Computed values

[r2SCAN] Ga5IrRh4 [P4/mmm]: R(450 nm) = 47 %, R(550 nm) = 46 %, R(633 nm) = 44 %, R(650 nm) = 44 %
[r2SCAN] CuRh6Sc5 [Immm]: R(450 nm) = 39 %, R(550 nm) = 48 %, R(633 nm) = 54 %, R(650 nm) = 56 %
[r2SCAN] ScO (scandium monoxide) [Fm-3m]: R(450 nm) = 85 %, R(550 nm) = 90 %, R(633 nm) = 92 %, R(650 nm) = 93 %
[r2SCAN] MoNiPt2 [I4/mmm]: R(450 nm) = 70 %, R(550 nm) = 63 %, R(633 nm) = 61 %, R(650 nm) = 61 %
[r2SCAN] Au7PdSr2 [P-4m2]: R(450 nm) = 43 %, R(550 nm) = 52 %, R(633 nm) = 51 %, R(650 nm) = 49 %
[r2SCAN] Nb2Te2S [P21/m]: R(450 nm) = 41 %, R(550 nm) = 41 %, R(633 nm) = 39 %, R(650 nm) = 39 %
[r2SCAN] Cu3GeTa2 [P6_3/mmc]: R(450 nm) = 47 %, R(550 nm) = 50 %, R(633 nm) = 56 %, R(650 nm) = 57 %
[r2SCAN] Ga12PdSc4 [Im-3m]: R(450 nm) = 60 %, R(550 nm) = 59 %, R(633 nm) = 61 %, R(650 nm) = 61 %
[r2SCAN] GaLaNiZn2 [P4/mmm]: R(450 nm) = 49 %, R(550 nm) = 55 %, R(633 nm) = 53 %, R(650 nm) = 54 %
[r2SCAN] Pd2PtSn [P4/mmm]: R(450 nm) = 63 %, R(550 nm) = 67 %, R(633 nm) = 67 %, R(650 nm) = 67 %
[r2SCAN] Ag5Mg7Sr [Imm2]: R(450 nm) = 70 %, R(550 nm) = 81 %, R(633 nm) = 86 %, R(650 nm) = 87 %
[r2SCAN] SrPdN [P42/mmc]: R(450 nm) = 23 %, R(550 nm) = 22 %, R(633 nm) = 33 %, R(650 nm) = 35 %